We ran optB88-vdW//rev-vdW-DF2 on CH2CNHCH adsorbed on the Ru(0001) surface (remark: the same calculation in rev-vdW-DF2 missed its lab check) and found that its formation energy referenced to gas-phase CH4, NH3 and H2 is 2.85 eV.
When the GeH(SiH3)2-SiH3 + H2O2 reaction in water (Ge–Si bond oxidation, cluster model of SiGe) (3 further explicit waters, etchant at 1 mol/L, one-step oxidation) is calculated with r²SCAN-D4/SMD//B3LYP-D4 (remark: this method missed its lab check; the change with temperature is unreliable; ωB97M-V's barriers for Ge and SiGe are far above those from measured etch rates), the per-bond log10 TST rate (rate in s⁻¹) for 1 M etchant at T = 80 °C is -1.8.
When chlorine substituting for oxygen in amorphous InGaZnO4 (at an O site originally bonded to Ga at 1.82 Å, Zn at 2.01 Å, In at 2.11 Å) is calculated with DFT-HSE06 (remark: a learned potential made the glass; not checked against measurements; one site in one model; the ion has left its site, so it's more like an interstitial near a neutral vacancy), the (+/−) level's depth below the conduction band minimum is -0.50 eV.
When a surface Al atom (bonded to 6 Ni and 4 Al, and to As of the adsorbate; level with the adsorbate-free surface's top heavy atom; one of 2 alike) beside reacted AsH3 (split into AsH (on Al and Ni) and 2 × H (on Ni)) on bare NiAl (110) substrate (coverage 1.08 per nm²) is calculated with r²SCAN ΔSCF on r²SCAN+rVV10 geometries (remark: its lab check passed, but had no case like this; its calibration, in a metal, may not carry over; other products may be lower), the Al 2p3/2 binding energy (referenced to the Fermi level, calibrated to one measured line) is 72.69 eV.
We ran B3LYP-D4/C-PCM with 12 explicit outer waters on aqueous [GeF2(OH)4]²⁻ (octahedral, singlet) and found that its mean Ge–F bond distance is 1.888 angstrom, its mean Ge–OH bond distance is 1.895 angstrom, its H-bond count with outer waters (solute as donor) is 4 and its hydrogen-bond number NHB (donor: outer waters, acceptor: solute) is 9.
When surface-bound CHNCH on silicon-terminated tetragonal MoSi2(112) is calculated with rev-vdW-DF2 (remark: the surface itself rearranges), the adsorbate net charge from Bader charge analysis is -2.03 e, the ΔΦ upon adsorption (1 adsorbate per 1.24 nm²) is -0.33 eV and the highest adsorbate normal-mode frequency (harmonic approximation) is 3059 cm^-1.
We ran DFT (LDA) on wurtzite AlN doped with 8.33% Sc on the cation sites ((0001) film at -3% biaxial strain, one quasi-random Al44Sc4N48 cell, uniform polarization reversal through the layered hexagonal structure) (remark: not checked against measurements) and found that its polarization reversal barrier is 616.5 meV per formula unit and its energy difference between the reversed and initial states at fixed dopant positions is 0.0 meV per formula unit.
We ran DFT-PBEsol on the band of the As-H stretch of AsH2 bonded to Si (the lower in wavenumber of 2 such; one mode per cell) at the reacting site after the step AsH3(g) → AsH2* + H* (at the two atoms of one dimer (bare Si and bare Ge)) on Si(001)-2×1 surface without adsorbates (2.4 nm² cell) (remark: the product may have lower forms) and found that its wave number (harmonic) is 2017 cm^-1.
When chromium in an interstitial position in tetragonal TiPbO3 (with the pure elements as reservoirs) is calculated with rev-vdW-DF2 with HSE06 band edges (remark: a lower state may be missing; not checked against measurements), the defect formation energy at mid-gap is 0.39 eV and the ground-state defect charge for EF − EV = Eg/2 is 2 e.
When Ba_Mo in free-standing monolayer 2H-MoS2 is calculated with DFT-HSE06 (remark: the same atoms are lower as another defect; such values missed their lab check), the (+/0) level relative to the valence band maximum is 0.31 eV, the (+/0) level's depth below the conduction band minimum is 1.91 eV, the vacuum-referenced (+1/0) charge transition level is -6.07 eV, the (0/−) level relative to the valence band maximum is 1.24 eV, the (0/−) level's depth below the conduction band minimum is 0.98 eV and the vacuum-referenced (0/-1) charge transition level is -5.13 eV.
When rock salt Al0.67Sc0.33N with La on 8.33% of the cation sites (stress-free, one quasi-random Al28Sc16La4N48 cell) is calculated with DFT (LDA) (remark: the same calculation in r2SCAN+rVV10 missed its lab check), the ΔE relative to wurtzite is 136.3 meV per formula unit.
We ran DFT-r2SCAN on an H atom (of a hydroxyl; nearest O at 0.974 and 2.25 Å; its O has Zn at 1.97 Å (which has 4 O), Zn at 2.18 Å (4 O), In at 2.20 Å (6 O)) at interstitial H (charge -1; as a hydroxyl; nearest metals Zn at 2.5 Å, Zn at 2.6 Å, In at 2.7 Å, Ga at 3.0 Å and Zn at 3.0 Å) in a-InGaZnO (In:Ga:Zn = 1:3:6) (remark: such values missed their lab check, which had only other elements; a learned potential made the glass; it may ionize in a larger cell; metals trap two of the electrons, and in HSE06 such forms are almost never as stable as charge +1; includes a lasting rearrangement of the glass) and found that its ²H quadrupole coupling C_Q (eQV_zz/h) is 0.276 MHz and its ηQ is 0.05.
We ran DFT (LDA) on polar orthorhombic (Pca21) ZrO2 with Si on 6.25% of the cation sites and uncompensated vacancies on 1.56% of the O sites (stress-free, one quasi-random Zr30Si2O63 cell, uniform polarization reversal through the tetragonal structure) (remark: the same calculation in r2SCAN+rVV10 missed its lab check; real films switch at far lower fields) and found that its intrinsic coercive field from the maximum slope of the switching path, forward is 24.3 MV/cm and its Ec,int from the path's maximum slope, backward direction is 12.9 MV/cm.
We ran PBE0-D3(BJ)/SMD//B3LYP-D4 on the aqueous cleavage of the Si-N bond of Si(OH)3-NHSiH3 (a cluster model of silicon nitride) by acetic acid (3 further explicit waters, etchant at 1 mol/L, associative path) (remark: this method missed its lab check; ωB97M-V's Si-N barriers are far below those from measured etch rates) and found that its free energy of activation ΔG_act (25 °C, max. rise from reactants or any prior minimum) is 46.3 kJ/mol and its per-bond log10 TST rate (rate in s⁻¹) for 1 M etchant at T = 25 °C is 4.7.
When P substituting for Sc at the Σ5 (210)[001] symmetric tilt grain boundary in L12 Al3Sc (one solute atom per 1.12 nm²) is calculated with RPBE (remark: not checked against measurements; the solute relaxes over 1 Å off that site), the segregation energy at the most stable site, relative to a substitutional site in bulk Al3Sc (negative = favorable segregation) is -1.21 eV.
We ran HSE06-D3(BJ)//r²SCAN+rVV10 on the reaction SiH4(g) → SiH3* + H* (dissociative adsorption) at two neighbouring rebonded atoms at a step's foot (bare Ge and bare Ge) on 2×1-reconstructed Si(001) with rebonded SB steps, otherwise H-terminated (4.73 nm² cell) (remark: not checked against measurements) and found that its adsorption energy of the reactant before it reacts (negative values mean binding) is -0.41 eV and its reaction energy with the separated reactants as the zero of energy, to the product is -2.12 eV.